First-principles data

amorphous SiO2 slab bearing 1.4 free OH groups per square nanometer, recoil ejection of Si(OH) from the surface, T = 0 K, supercell area 1.45 nm², one trajectory following a 20.29 eV outward normal recoil of the whole Si(OH) species, with its Si atom 1.05 Å deeper than the topmost atom and 3 Si–O bonds to the surface
functional: r2SCAN molecular dynamics
remark: a learned potential made the glass
ΔE_pot(t = 5.77 fs): 2.19 eV
ΔE_pot(t = 11.57 fs): 5.11 eV
ΔE_pot(t = 18.46 fs): 7.82 eV
ΔE_pot(t = 27.92 fs): 9.93 eV
ΔE_pot(t = 39.55 fs): 11.23 eV
ΔE_pot(t = 57.46 fs): 11.68 eV

(100)-oriented Si slab with a 2×1 reconstruction and every dimer atom singly terminated by F, one impact of a neutral 50 eV Ar atom, off-normal angle 75°, line of incidence missing F at 1.5 Å above the top by 0.63 Å and F at 1.5 Å above the top by 1.83 Å, substrate at 0 K, z measured downward from the highest host atom, z < 0 above
functional: r2SCAN molecular dynamics
remark: one trajectory, not a mean
ΔE_pot(t = 142.5 fs): 16.31 eV
ΔE_pot(t = 183.2 fs): 18.14 eV
ΔE_pot(t = 556.9 fs): 13.54 eV

monoclinic HfO2(-111), initially bare, with O replaced by 2 Br at 0.8 per nm², recoil ejection of HfBr from the surface, one trajectory at a recoil energy of 20.61 eV, collective outward-normal kick to HfBr including bridging ligands, 6 Hf-O and 1 Br-Hf surface bonds, Hf 2.67 Å below the highest atom, 1.31 nm² cell, 0 K
functional: r2SCAN molecular dynamics
ΔE_pot(t = 14.54 fs): 2.00 eV
ΔE_pot(t = 29.54 fs): 4.22 eV
ΔE_pot(t = 43.29 fs): 5.82 eV
ΔE_pot(t = 60.76 fs): 7.75 eV
ΔE_pot(t = 78.48 fs): 9.33 eV
ΔE_pot(t = 99.48 fs): 10.68 eV

clean TiN(100) after replacing N with 2 O at 11.2 nm⁻², recoil ejection of TiO from the surface, 11.08 eV outward recoil normal to the surface applied to all of TiO including shared ligands, one trajectory, 4 Ti-O and 2 O-Ti bonds to the surface, Ti 0.44 Å below the highest atom, A = 0.71 nm², T = 0 K
functional: r2SCAN molecular dynamics
ΔE_pot(t = 111.62 fs): 8.87 eV
ΔE_pot(t = 148.1 fs): 8.98 eV
ΔE_pot(t = 190.21 fs): 8.55 eV

bare Si0.5Ge0.5(100), with buckled dimers (p(2×2)), recoil ejection of Si from the surface, kick along the outward normal to the Si atom, which has 3 Si-Ge and 1 Si-Si bonds to the surface and lies 1.55 Å below the highest atom, 1.22 nm² cell at 0 K, one trajectory after a recoil of 9.686 eV
functional: r2SCAN molecular dynamics
ΔE_pot(t = 61.34 fs): 6.21 eV
ΔE_pot(t = 75.01 fs): 6.85 eV
ΔE_pot(t = 94.04 fs): 7.48 eV
ΔE_pot(t = 116.33 fs): 7.94 eV